Simulation summary

With LDA, we obtain for a neutral W vacancy defect in hexagonal WMoS<sub>4</sub> (P-6m2) (+2% biaxial (0001) strain, 24-atom supercell, elemental reference states) (remark: doubtful: it includes the strain energy of another functional's geometry) a formation energy E<sub>f</sub> of 6.54 eV.

Calculations on an isolated sheet of 2H-tantalum(IV) sulfide (3-layer-thick film) with LDA yield an average DOS within approximately ±0.2 eV of the Fermi level of 0.755 states/eV per atom.

Calculations on orthorhombic MgSnGe<sub>2</sub>O<sub>4</sub> (Amm2) with r²SCAN (remark: doubtful: it includes the strain energy of another functional's geometry) yield a ΔH<sub>f</sub> of -1.52 eV per atom.

Calculations on V4MoWO16 (C2) with LDA yield a harmonic average of the effective mass of holes over crystal directions of 1.859 m₀ and an energy relative to the composition-weighted average of V<sub>2</sub>WO<sub>8</sub> and V<sub>2</sub>MoO<sub>8</sub> in their Cmm2 forms of 1.077 meV per atom.